Calculations on cubic CaSiO3 perovskite [Pm-3m] (-1.5% biaxial strain in the (001) plane) with PBEsol yield an electron band mass of 0.40 m₀. With LDA, we obtain for C2N3Ti4V [R3m, rhombohedral] a computed Eg of 0.00 eV. With r2SCAN, we obtain for BaCaZnBi2 [Cmc21] a formation energy per atom of -0.89 eV/atom. With rVV10, we obtain for BSbSe [R-3m, rhombohedral] an elastic modulus C33 of 73.82 GPa, an elastic modulus C44 of 10.26 GPa and a νH of 0.324. Calculations on Fe3LaO9Sr2 [P-3m1, trigonal] with r2SCAN yield a volume per atom of 11.4 A^3/atom. With Stillinger-Weber (force field), we obtain for Cd3Te7Zn4 [Cm, monoclinic] an incompressibility of 48 GPa. Calculations on MoSe2 [P-3m1] with vdW-DF-C09 yield a volume per atom of 20.1 A^3/atom. With PBEsol, we obtain for Mg3Zn3Se2Te4 [P3m1] an incompressibility of 46 GPa. With r2SCAN, we obtain for GaLaNPt [P4/nmm, tetragonal] (+1.2% [100] uniaxial strain) a lattice parameter c of 8.926 angstrom, a density ρ of 9.794 g/cm³, a mean distance to the closest neighbouring atom of 2.172 angstrom, a shortest Ga–neighbor distance in the first coordination shell of 1.932 angstrom, a distance from Ga to its farthest first-shell neighbor of 1.932 angstrom and a mean strain normal to the load axis of -0.437 %. Calculations on CoYZn4 [F-43m, cubic] with PBEsol yield a formation energy per atom of -0.20 eV/atom. Calculations on CdCu2GeS2Te2 [Ama2, orthorhombic] with PET-OMat-S (machine-learned potential) yield an incompressibility of 52 GPa. Calculations on GaIn3Sb4 [I-42m, tetragonal] (-1% [110] uniaxial strain) with HSE06 yield a computed direct band gap of 0.308 eV. Calculations on BrClO8Sb4Sc2 [I4/mmm, tetragonal] with r2SCAN yield a volume per atom of 15.0 A^3/atom. Calculations on AgIn4Ni2 [R-3m, rhombohedral] with MACE-MPA-0 (machine-learned potential) yield a G_VRH of 23.99 GPa, a Hill-averaged Young's modulus of 63.79 GPa, an elastic modulus C11 of 89.19 GPa, an elastic modulus C12 of 47.41 GPa, an elastic modulus C13 of 46.97 GPa and an elastic modulus C33 of 102.2 GPa. With LDA, we obtain for In2N5Sc3 [Immm, orthorhombic] (remark: doubtful) a hole conductivity effective mass (directional harmonic mean) of 0.529 m₀. Calculations on vanadium dioxide [Cmcm, orthorhombic] ((001) biaxial strain, ε = +0.75%) with PBEsol yield a total magnetic moment per atom of 0.33 μ_B/atom. Calculations on scheelite-type potassium pertechnetate [I41/a, tetragonal] ((001) biaxial strain, ε = -1.6%) with PBEsol yield a ΔE vs. the undeformed cell of 1.468 meV/atom and an average in-plane normal stress (+ tensile, − compressive) of -0.686 GPa. With r2SCAN, we obtain for Cr3Fe [Pm-3n, cubic] (remark: doubtful) a volume per atom of 11.0 A^3/atom. Calculations on Sb2SrTa [R-3m, rhombohedral] with MACE-MPA-0 (machine-learned potential) yield an incompressibility of 55 GPa. Calculations on brownmillerite In2O5Sr2 (-0.5% [010] uniaxial strain) with PBEsol yield an electron band mass of 0.30 m₀. Calculations on S5SnTeV2 [P3m1, trigonal] ((0001) biaxial strain, ε = +1%) with rev-vdW-DF2 yield a density of states N(E) averaged over approximately EF ± 0.2 eV of 0.533 states/eV per atom, a spin polarization near EF of -48.84 %, a largest local magnetic moment (spin contribution) of 0.712 Bohr magnetons, a ΔE vs. the undeformed cell of 2.061 meV/atom and an average in-plane normal stress (+ tensile, − compressive) of 1.640 GPa. Calculations on MnRh2Zr [P4/mmm, tetragonal] with PET-OMat-S (machine-learned potential) yield a volume per atom of 15.9 A^3/atom. Calculations on Ca2CN2H2 [P-3m1] with HSE06 yield a density ρ of 2.061 g/cm³, a mean distance to the closest neighbouring atom of 1.858 angstrom, a lattice constant a of 3.758 angstrom, a lattice parameter c of 8.048 angstrom and an average distance from the Ca site to its 7 nearest neighbors of 2.397 angstrom. With PBEsol, we obtain for CsFeI3 [P63/mmc, hexagonal] (AFM stacking of FM (0001) layers) a volume per atom of 36.3 A^3/atom.